DFT results

Formula & Space group & Case & experimental value & Functional & Remark & Result \\
\hline
NbTe2 (niobium ditelluride) & - & Sb at the Nb position (Sb_{Nb}) in a sheet, 1 in 12 & - & GGA-PBE & - & energy of substitution 1.99 eV \\
orthorhombic ZrTiN & Pmn2_1 & neutral Ti vacancy (V_{Ti}), 24-atom cell & - & LDA & - & N(E) within ~0.4 eV of E_F 0.645 states/eV per atom \\
monoclinic Sr3CdGe4Si & Cm & - & - & PET-MAD-S 1.6 (machine-learned potential) & - & G_VRH 25.62 GPa; Hill-averaged Young's modulus 64.96 GPa \\
AuCu3-type LuGa3 & - & - & - & r²SCAN & - & mean Fermi speed 8.304 10⁵ m/s \\
w-boron nitride & - & C at the N position (C_{N}), 1 in 18 & - & GGA-PBEsol & - & a 2.547 Å; lattice parameter c 4.222 Å; average distance from the impurity site to the 4 nearest atoms 1.581 Å; change in cell volume per atom 0.798 % \\
Ba2SnTiO6 & Amm2 & neutral O vacancy (next to 1 Sn and 1 Ti), 30-atom cell & - & GGA-PBE & - & calculated largest energy gap near the Fermi level 1.205 eV; calculated gap between the highest occupied and lowest unoccupied levels 1.205 eV \\
ordered Cd0.5Mg0.25Zn0.25Cl2 & - & atomically thin sheet & - & revPBE & - & ionization potential (IP) 7.86 eV \\
rhombohedral NaBiS2 (sodium bismuth sulfide) & R-3m & (11-20) surface plane, 12.2 Å film & - & PET-OMAD-S (machine-learned potential) & - & surface energy γ 0.48 J m-2 \\
Ta2O5 & Pbam & - & Ta2O5 (phase not stated): band gap 3.9 eV & GGA-PBEsol & - & calculated band gap 2.92 eV \\
gray arsenic & - & atomically thin sheet, 1 layer & - & PBEsol+D3(BJ) & - & ionization potential (IP) 5.21 eV \\
Hf2ZrTiS2Se6 & Cm & - & - & r2SCAN+D3(BJ) & - & ΔE_mix vs. C2/m HfZrSSe3 and C2/m HfTiSSe3 3.784 meV/atom \\
orthorhombic NbWMoSi6 (100) & Fmm2 & 6.8 Å film & - & PET-OMAD-S (machine-learned potential) & - & surface energy γ 2.17 J m-2 \\
monoclinic ScGaO3 & C2/m & - & - & GGA-PBE & doubtful & hole eff. mass (directional harmonic avg.) 1.465 mₑ \\
trigonal ordered Ti0.5Zr0.5S1.5Se0.5 & P3m1 & Lu at the Zr position (Lu_{Zr}), 1 in 4 & - & GGA-PBE & doubtful: it includes the strain energy of another functional's geometry & energy of substitution 0.34 eV \\
hexagonal TaWSe4 & P-6m2 & Sb at the Se position (Sb_{Se}) (next to 3 W), 1 in 16 & - & GGA-PBEsol & doubtful & N(E) within ~0.4 eV of E_F 0.504 states/eV per atom \\
alpha-titanium sesquioxide (0001) & - & 9.3 Å film & - & GGA-PBE & doubtful: it includes the strain energy of another functional's geometry & surface energy γ 1.59 J m-2 \\
chalcopyrite CuInSe2 & I-42d & Al substituting for In, 1 in 8 & - & WC & doubtful: it includes the strain energy of another functional's geometry & energy of substitution -0.74 eV \\
trigonal ordered InP0.5Sb0.5 & P3m1 & Ge at the Sb position (Ge_{Sb}), 1 in 9 & - & GGA-PBE & - & calculated gap between the highest occupied and lowest unoccupied levels 0.000 eV \\
HfTiMo2Si4 & C2/m & (100) surface, 6.3 Å film & - & GGA-PBEsol & - & vacuum work function 4.05 eV \\
FeCo2 & P-3m1 & - & - & GGA-PBEsol & - & net magnetic moment μ 1.90 μB/atom \\
Ge3Si & P3m1 & Al substituting for Ge (site 2 of 6), 1 in 24 & - & GGA-PBE & - & energy of substitution 0.36 eV \\
L12 PtAu3 & Pm-3m & - & - & WC & doubtful & mean Fermi speed 6.917 10⁵ m/s \\
monoclinic ordered Hf0.5Ti0.5GeSi (100) & C2 & 8.8 Å film & - & GGA-PBE & - & N(E) within ~0.2 eV of E_F 0.502 states/eV per atom \\
Mg8ZnCdO10 & C2/m & - & - & GGA-PBEsol & - & hole eff. mass (directional harmonic avg.) 1.984 mₑ; ΔE_mix vs. Immm Mg4ZnO5 and Immm Mg4CdO5 1.830 meV/atom \\
orthorhombic TiMo2RuN2 & Imm2 & - & - & GGA-PBEsol & - & N(E) within ~0.2 eV of E_F 0.544 states/eV per atom \\
hexagonal Mg2Pd3O8 & P6_3mc & - & - & GGA-PBEsol & - & ΔH_f -1.17 eV/atom \\
tetragonal ordered AgGa0.5Al0.5Se2 & I-4 & Cd at the Ga position (Cd_{Ga}), 1 in 4 & - & RPBE & doubtful: the moment doesn't fit the electron count, so bands are partly filled on this k-mesh & net magnetic moment of the simulation cell (spin only) 0.769 Bohr magnetons; highest spin magnetic moment among all atomic sites 0.042 Bohr magnetons \\
trigonal CsRb3IrCuC4 (11-20) & P3m1 & 5.5 Å film & - & PET-OMat-S (machine-learned potential) & - & surface energy γ 0.12 J m-2 \\
tetragonal ordered Sn0.75Ge0.25O & I4mm & - & - & SevenNet-l3i5 (machine-learned potential) & doubtful: it includes the strain energy of another functional's geometry & ΔE_mix vs. P4/nmm SnO and P4/nmm GeO -0.471 meV/atom \\
orthorhombic Co3Pd (100) & Imm2 & 3.9 Å film & - & GGA-PBEsol & - & surface energy γ 2.50 J m-2 \\
monoclinic RuNiGe2 & P2_1 & - & - & LDA & doubtful & N(E) within ~0.2 eV of E_F 0.193 states/eV per atom \\
rhombohedral AlInO3 & R32 & - & - & GGA-PBEsol & - & conduction-band effective mass 0.26 mₑ \\